compound & symmetry & system & theory & remark & result \\
\hline
reaction MoH2Cp2(g) + 2 SiH3N(CH3)2(g) → MoSi2(s) + 2 CpH(g) + 2 CH3NCH2(g) + 4 H2(g) & - & - & optB88-vdW//rev-vdW-DF2 & this method missed its lab check, putting depositions too far uphill & reaction energy without zero-point or thermal corrections 1.73 eV; reaction free energy at 200 °C with each gas at 1 bar -1.75 eV; reaction free energy at 300 °C with each gas at 1 bar -2.39 eV; reaction free energy at 400 °C with each gas at 1 bar -3.04 eV \\
m-zirconium oxide & - & F_O–Ti_Zr pair, charge 0, spin 1/2, on the O site with 3 Zr at a mean 2.09 Å, about C1 symmetry, nucleus: Zr with 7 O at 2.06 to 2.29 Å, 3.38 Å from the atom with the most spin & hybrid DFT (HSE06) & hardly checked against measurements for such a metal; the isotropic part lacks core polarization & axial hyperfine parameter b of ⁹¹Zr (defined by A∥ = a + 2b) -0.32 MHz \\
gas-phase dissociative ionization e⁻ + CuH(vtms) → CuH + SiMe3(vinyl)⁺ + 2 e⁻ & - & vtms: vinyltrimethylsilane & CCSD(T)//ωB97X-D3(BJ) & not checked against measurements & 0 K thermochemical limit for the reaction 10.72 eV \\
low-cristobalite SiO2(101) (single-silanol coverage: 4.9 nm⁻²) & - & band of the Si-O stretch of OH bonded to Si (mixed with the bend of OH bonded to Si; motion of the slab's own bonds; the higher in wavenumber of 2 such; one mode per cell) at the reacting site before the step Zr-O-H* + Hf(NMe2)4 → Zr-O-Hf(NMe2)3* + HNMe2 (earlier: ZrCl4 binds at O-H and loses Cl as HCl, then H2O replaces the grafted group's Cl with OH, releasing HCl (three times)), slab model with a cell area of 1.6 nm² & rev-vdW-DF2 & - & average length of the stretching bonds 1.628 Å \\
(0001)-oriented beta-Si3N4 with surface concentrations of 6.0 NH2/nm2 and 6.0 NH/nm2 & - & reaction N-SiH2(NHtBu)* + N → N-SiH(NHtBu)* + NH (hydrogen abstraction by a radical; following N-H* + SiH2(NHtBu)2 → N-SiH2(NHtBu)* + tBuNH2; the grafted Si is bonded to one NH of the surface), computational cell spanning 1.50 nm^2 & HSE06-D3(BJ)//r²SCAN+rVV10 & not checked against measurements & activation energy from the adsorbed state 0.47 eV; ΔE‡ relative to separated reactants 0.35 eV; reverse barrier height measured from the adsorbed product state 0.30 eV; overall energy barrier including desorption (largest rise from any state to a subsequent one) 0.47 eV \\
amorphous indium gallium zinc oxide with an atomic ratio of In:Ga:Zn = 2:3:1 & - & Zn atom (with a share of the trapped electrons; neighbours O at 1.97, 2.00 and 2.10 Å; nearest metal In at 2.54 Å; 1.42 Å from the defect) at an O vacancy (charge 0; the missing O was bonded to 2 In, 1 Ga and 1 Zn; nearest metals Zn at 1.4 Å, In at 1.8 Å, In at 2.3 Å, Ga at 2.7 Å and Ga at 3.8 Å) & DFT (r2SCAN) & such values missed their lab check; a learned potential made the glass; the sign means little, as η is near 1 & electric quadrupole interaction constant C_Q(⁶⁷Zn) -17.3 MHz; asymmetry parameter of the nuclear quadrupole interaction 0.97 \\
pristine (0001) facet of hexagonal-phase La2O3 & - & C atom (in C2H6N; bonded to 3 H and N, and to La of the surface; C-N 1.45 Å, C-surface La 3.11 Å) of the adsorbed product of the step Hf(NMe2)4 → Hf(NMe2)3* + NMe2*, 0.83 nm⁻² coverage & HSE06 ΔSCF on r²SCAN+rVV10 geometries & not checked against measurements; the product may have lower forms; a little less sure, as it converged slowly & C 1s CLS referenced to C bonded to 3 H and N in free Hf(NMe2)4, average of 8 like atoms -0.56 eV \\
rhombohedral perovskite lanthanum aluminum oxide & - & N_O–N_O pair, charge 0, atom: N with 1 N at 1.67 Å, 1 Al at 1.86 Å and 4 La at 2.35 to 3.25 Å, part of the defect & r²SCAN ΔSCF & such values missed their lab check & N 1s XPS chemical shift vs. N on the O site (q = -1) 2.06 eV; N 1s initial-state CLS vs. N_O (q = -1) 2.03 eV; final-state component of the N 1s CLS (vs. N_O with q = -1) 0.03 eV \\
N2 adsorbed on Mo(110) precovered with 3.6 PF3 per nm² & - & 1.12 nm² cell & rev-vdW-DF2 & - & shortest N–Mo bond length between adsorbate and surface 2.05 Å; N–N bond length in the adsorbate 1.31 Å \\
amorphous indium gallium zinc oxide with an atomic ratio of In:Ga:Zn = 4:1:1 & - & In atom (bonded to 5 O; 3.29 Å from the defect) at interstitial H (charge +1; as a hydroxyl; nearest metals In at 2.5 Å, In at 2.6 Å, In at 2.6 Å, In at 2.7 Å and Ga at 2.8 Å) & DFT (r2SCAN) & not checked against measurements; a learned potential made the glass; without the cell's charged background, about 0.2 eV higher per unit of positive charge; with the core hole its sign may differ & initial-state In 1s core-level binding energy shift relative to the In average in the defect-free film 0.11 eV; change in the atom's initial-state In 1s binding energy on introducing the defect 0.07 eV \\
bare amorphous Al2O3 substrate & - & surface Al atom (bonded to 4 O; 2.4 Å below the adsorbate-free surface's top heavy atom) beside intact adsorbed AlCl3, 0.90 nm⁻² coverage & HSE06 ΔSCF on r²SCAN+rVV10 geometries & its lab check passed, but had no case like this; one small patch, and a learned potential made the glass; partly dissociated, with a bond stretched by over 18%; a bond of the surface opens & XPS chemical shift of Al 2p3/2 from the substrate component 0.61 eV \\
gaseous AlMe(O2CH) & - & name: (formato)(methyl)aluminium & G0W0@ωB97X-D3(BJ)//ωB97X-D3(BJ) & not checked against measurements & BE of occupied level 1 (levels counted from the highest, degeneracies grouped) 7.6 eV; BE of occupied level 2 (levels counted from the highest, degeneracies grouped) 10.9 eV; BE of occupied level 3 (levels counted from the highest, degeneracies grouped) 11.4 eV; BE of occupied level 4 (levels counted from the highest, degeneracies grouped) 12.5 eV; BE of occupied level 5 (levels counted from the highest, degeneracies grouped) 13.9 eV; BE of occupied level 6 (levels counted from the highest, degeneracies grouped) 14.3 eV \\
the aqueous cleavage of the Si-N bond of Si(NHSiH3)2(NH2)-NH2 (a cluster model of silicon nitride) by H2PO4⁻ & - & 3 further explicit waters, etchant at 1 mol/L, associative path & LC-ωPBE-D3(BJ)/SMD//B3LYP-D4 & this method missed its lab check; the change with temperature is unreliable; ωB97M-V's Si-N barriers are far below those from measured etch rates & log10 k (Eyring, per bond, k in s⁻¹, 80 °C, 1 M etchant) 7.5; log10 k (Eyring, per bond, k in s⁻¹, 160 °C, 1 M etchant) 6.7 \\
HfZrO4 & Pc & F on O's site next to Ga on Hf's site, polar orthorhombic phase, Hf and Zr in alternate (001) planes, charge -1, spin 1/2, on the O site with 2 Hf and 1 Zr at a mean 2.11 Å, about C1 symmetry, nucleus: Zr with 7 O at 2.01 to 2.30 Å, 3.45 Å from the atom with the most spin & hybrid DFT (HSE06) & this charge is never the stable one; the sign means little, as η is near 1 & C_Q(⁹¹Zr) 25.6 MHz; nuclear quadrupole coupling asymmetry η 0.92 \\
a-InGaO (In:Ga = 1:2) & - & O atom (bonded to 2 In and 2 Ga; 3.02 Å from the defect) at an O vacancy holding one H (charge +1; as H on metal; the missing O was bonded to 1 In and 2 Ga; nearest metals Ga at 1.7 Å, In at 2.0 Å, Ga at 2.6 Å, Ga at 3.3 Å and In at 3.4 Å) & LAK on r²SCAN geometries & such values missed their lab check; a learned potential made the glass & ¹⁷O C_Q 1.33 MHz \\
previously adsorbate-free (110) face of rutile-structure GeO2 in which 2 chlorine atoms take the place of each of 0.9 oxygen atoms per nm² & - & reaction O(surface) + Cl2(g) → 2 Cl(surface) + 1/2 O2(g), in-plane supercell area: 1.07 nm2 & r²SCAN+rVV10 & not checked against measurements; sensitive to the slab's thickness & average reaction energy from zero to this coverage -0.70 eV \\
amorphous Ga-Zn oxide (Ga:Zn = 1:5) & - & Zn atom (bonded to 3 O; 2.42 Å from the defect) at interstitial H (charge -1; as a hydroxyl; nearest metals Zn at 2.3 Å, Zn at 2.3 Å, Zn at 2.4 Å, Zn at 2.4 Å and Zn at 2.5 Å) & DFT (r2SCAN) & not checked against measurements; a learned potential made the glass; it may ionize in a larger cell; metals trap two of the electrons, and in HSE06 such forms are almost never as stable as charge +1; includes a lasting rearrangement of the glass; without the cell's charged background, about 0.2 eV higher per unit of positive charge; with the core hole its sign may differ & initial-state Zn 1s core-level binding energy shift relative to the Zn average in the defect-free film 0.60 eV; change in the atom's initial-state Zn 1s binding energy on introducing the defect -0.46 eV \\
clean NiAl(110) surface & - & ordered monolayer of the carboxylic acid C12H22O2 (R-COOH → RCOO* + ½ H2, R = undec-10-enyl), grafting density 4.33 molecules/nm², 1 per simulation cell & rev-vdW-DF2 & not checked against measurements & SAM formation energy per molecule vs the unfunctionalized surface and gas-phase precursor (negative if exothermic) -2.36 eV; reaction energy per unit area relative to the uncoated surface and gas-phase molecules (negative = favorable) -10.2 eV/nm²; φ (uncoated substrate) 4.95 eV \\
wurtzite AlN & P63mc & Ga on Al's site next to interstitial N, charge +1, spin 1, about Cs symmetry & PBEsol on HSE06 geometries & - & spin population summed over all Al atoms 0.15 electrons; spin population summed over all Ga atoms 0.04 electrons; spin population summed over all N atoms 1.81 electrons \\
monoclinic hafnium dioxide & P21/c, No. 14 & F_O–Sc_Hf pair, charge +1, spin 1/2, on the O site with 3 Hf at a mean 2.08 Å, about C1 symmetry, nucleus: F with 2 Hf at 2.15 to 2.27 Å and 1 Sc at 2.19 Å, part of the defect, 2.78 Å from the atom with the most spin & hybrid DFT (HSE06) & in a test radical the isotropic part was over 25% off the all-electron value & isotropic ¹⁹F hyperfine coupling constant 11.7 MHz; ¹⁹F axial hyperfine parameter (A∥ − a_iso)/2 14.1 MHz \\
Ru (ruthenium metal) & Fm-3m, No. 225 & isotropic in-plane tensile strain, (111) orientation, out-of-plane lattice spacing optimized & DFT (r2SCAN) & - & biaxial elastic modulus M at small strain 756 GPa \\
GaN with Si3N4 films on its polar faces & - & N atom (bonded to 3 Ga at 1.87 to 1.88 Å; 3.6 Å from the defect's centre; 0.8 Å into the GaN from the interface at the N face (000-1) of GaN) at a Si dangling bond (backed by three N) (charge 0; spin moment 1 μB; 1.0 Å into the amorphous Si3N4 from the interface at the N face (000-1) of GaN) in a stack & PBEsol ΔSCF on HSE06 geometries & atoms' shifts narrowly missed their lab check; one small model of the interface & initial-state N 1s binding energy shift relative to the same atom in the defect-free structure 0.00 eV; final-state term of ΔE_B(N 1s) relative to the same atom in the defect-free model 0.00 eV \\
amorphous SiO2 (OH/Si = 1/6, modeled as Si36O75H6) & - & reaction Si-O + HBr → Si-Br + H-O of one molecule with one Si-O bond, at a typical Si–O–Si linkage of 172°, breaking bond 1.59 Å, target Si bonded to 4 O, leaving O to 2 Si & rev-vdW-DF2 on r²SCAN+rVV10 geometries & not checked against measurements; the glass is a bond-switching model & pre-reactive complex energy relative to the separated reactants (free molecule and empty glass) 0.59 eV \\
Si(100)-(2×1):H with one H per dimer Si atom & - & one impact of a neutral 25 eV Kr atom, straight down the normal, aimed 1.92 Å off the Si atom sitting 1.2 Å below the top and 0.14 Å off the Si atom sitting 2.5 Å below the top, slab at 0 K, depth measured downward from the host's highest atom, negative above & r²SCAN molecular dynamics & the slab is thin for this impact; one trajectory, not a mean & depth coordinate of the projectile at time 1.3 fs -2.95 Å; depth coordinate of the projectile at time 9.8 fs -2.30 Å; depth coordinate of the projectile at time 18.4 fs -1.65 Å; depth coordinate of the projectile at time 27.1 fs -1.00 Å; depth coordinate of the projectile at time 35.9 fs -0.35 Å; depth coordinate of the projectile at time 45.4 fs 0.29 Å \\